DFT results

According to DFT-r2SCAN, MgZnAl₄O₈ [F-43m] has a formation energy of -3.08 eV/atom.

At the DFT-r2SCAN level, Cr₂B₂P [C2/m] shows a formation energy of -0.21 eV/atom.

At the r2SCAN+rVV10 level, KBaPdTaO₆ [F-43m] shows a formation energy of -2.29 eV/atom.

At the r2SCAN+rVV10 level, Ga₅As₃S₃ [Pna2₁] shows a formation energy of -0.59 eV/atom.

At the r2SCAN+rVV10 level, Ba19Se21 [C2/m] shows a formation energy of -2.26 eV/atom.

According to DFT-r2SCAN, Ag₉Au₂Sb [C2/m] has a formation energy of 0.02 eV/atom.

According to DFT-PBEsol, BaPd₂Ga₂ [Fddd] has a formation energy of -0.67 eV/atom.

According to r2SCAN+rVV10, Sr₂SF₂ [P-3m1] has a formation energy of -3.54 eV/atom.

At the DFT-r2SCAN level, Y₃Sc₃MoSb₂ [P-62m] shows a formation energy of -0.71 eV/atom.

At the DFT-r2SCAN level, ScTaO₄ (scandium tantalate) [I4₁md] shows a formation energy of -3.45 eV/atom.

At the DFT-r2SCAN level, BaSr2Cu2Sc2O5Te2 [I4/mmm] shows a formation energy of -2.57 eV/atom.

At the DFT-HSE06 level, Cd3(CO3)2 [R-3c] shows a formation energy of -1.12 eV/atom.

At the DFT-r2SCAN level, Cd₃(SH)S₂Cl [C2/c] shows a formation energy of -0.77 eV/atom.

According to r2SCAN+rVV10, Ag₂PdCl₄ (silver tetrachloropalladate) [Cmce] has a formation energy of -0.68 eV/atom.

According to DFT-r2SCAN, Li2CdSnS4 [Pmn21] has a formation energy of -1.01 eV/atom.

At the DFT-r2SCAN level, Sc₃BiAs [Pnma] shows a formation energy of -0.99 eV/atom.